La1 Pd2 Si2 in I4/mmm, (101) surface plane, terminated by a half layer of La over Pd by DFT-r2SCAN -> direction-averaged surface stress (tensile positive) 1.2 N/m